First-principles data

1. gas-phase reaction Y(mmp)3 → Y(mmp)2 + mmp, mmp: 1-methoxy-2-methyl-2-propoxo: PBE0-D3(BJ) shortest Y-O distance to the leaving ligand in the reactant 2.109 Å, longest Y-O distance to the leaving ligand in the reactant 2.506 Å, total Wiberg-Mayer bond order to the leaving ligand 0.92, Bader charge on the leaving ligand in the reactant -0.75 e, electronic dissociation energy to unrelaxed fragments 557 kJ/mol